First-principles data

| Crystal | Space group | Case | Method | Remark | Formation energy E_f [eV] |
|---|---|---|---|---|---|
| Hf₂S₁₀TiV₂ | P-3m1 | neutral titanium antisite on the vanadium site, 45-atom cell, from the pure elements | vdW-DF-C09 | doubtful: it includes the strain energy of another functional's geometry | -1.59 |